* 8H-ZnS (space group P63mc): evGW@r2SCAN computed band gap 3.9 eV; vs experiment: band gap 3.83 eV (8H)
* manganese nickel germanide Mn₂NiGe (space group P4/mmm): DFT (LDA) electronic density of states near the Fermi level (within about 0.4 eV) 1.055 states/eV per atom, spin polarization P close to the Fermi level -18.26 %, largest on-site spin moment 2.575 Bohr magnetons